Computed values

DFT (r2SCAN) predicts that Au substituting for Cd (site 4 of 4) in Cd4S3Se in P3m1 (25% Au) (remark: doubtful) has a net spin moment of the cell of 0.162 μB and a largest spin moment on one atom of 0.061 μB.

r2SCAN+rVV10 predicts that a Ta_W center (site 4 of 4) in W4S7Te in P3m1 (on 1 of 12 sublattice sites) (remark: doubtful) has a net spin moment of the cell of 0.127 μB and a largest spin moment on one atom of 0.030 μB.

DFT (PBE) gives a vanadium-for-Ge substitution (site 2 of 3) in Ge3Si3N8 in Cc (on 1 of 6 sublattice sites) (remark: doubtful) a net spin moment of the cell of 1 μB.

DFT (PBEsol) predicts that a P_O center (site 1 of 5) in WHfO5 in Pmc2_1 (with 10% phosphorus) has a net spin moment of the cell of 1 μB and a largest spin moment on one atom of 0.371 μB.